At the r2SCAN level, a CdGa₈Mg₃N₁₆Sn₄(100) slab in No. 119 shows an E_surf of 1.95 J m-2.
According to r2SCAN, a CaNSr(101̄7) slab in No. 160 has an E_surf of 0.49 J m-2.
At the r2SCAN+rVV10 level, a Nb₃S₄(213̄0) slab in No. 176 shows an E_surf of 1.12 J m-2.
According to r2SCAN, an orthorhombic perovskite sodium metatantalate(001) slab in No. 62 has an E_surf of 1.32 J m-2.
At the r2SCAN level, the (10-1) surface of CaPdO2 in C2/m shows an E_surf of 0.58 J m-2.
According to r2SCAN, a chalcopyrite zinc tin diarsenide(102) slab has an E_surf of 0.70 J m-2.
According to r2SCAN+rVV10, an AgAsCu₂Se₄(112) slab in No. 121 has an E_surf of 0.46 J m-2.
At the r2SCAN level, a Ca₄GaLi(311) slab in No. 216 shows an E_surf of 0.60 J m-2.
According to r2SCAN, an InMgPt(102) slab in No. 62 has an E_surf of 1.09 J m-2.
According to r2SCAN, the (101) surface of Sn3SiO5 in P21 has an E_surf of 0.14 J m-2.
At the r2SCAN+D4 level, the (0001) surface of Bi3Se4 in R-3m shows an E_surf of 0.13 J m-2.
At the r2SCAN level, an antiperovskite Ca₃NSb(210) slab shows an E_surf of 1.10 J m-2.
According to r2SCAN+rVV10, a Cl₂GdH(0001) slab in No. 194 has an E_surf of 0.11 J m-2.
At the r2SCAN level, the (211) surface of Pt8Ge in I4/mmm shows an E_surf of 1.56 J m-2.
At the r2SCAN+rVV10 level, an InO₂Sc₃(101) slab in No. 59 shows an E_surf of 1.14 J m-2.
According to r2SCAN+rVV10, the (110) surface of Ag2Ga2Te3Se in C2 has an E_surf of 0.42 J m-2.